At the r²SCAN+rVV10//rev-vdW-DF2 level, the reaction Mo(CH2CHCH2)Cp(CO)2* + H* → MoCp(CO)2* + CH3CHCH2* on Mo(110) precovered with 11.4 H per nm² (cell cross-section 1.75 nm^2) (remark: the same calculation in rev-vdW-DF2 missed its lab check on clean surfaces' barriers; an adsorbed state may be short-lived; the path may rise further; only an estimate, as no saddle converged) shows a reaction barrier referenced to the separately adsorbed reactants of 2.53 eV.
At the optB88-vdW//rev-vdW-DF2 level, the surface reaction CH3C(C)CHC(CH)CH3(ads) + O(ads) → CH3C(C)CHC(C)CH3(ads) + OH(ads) on Ru(0001) (remark: the same calculation in rev-vdW-DF2 missed its lab check) shows a reaction barrier referenced to the separately adsorbed reactants of 1.43 eV.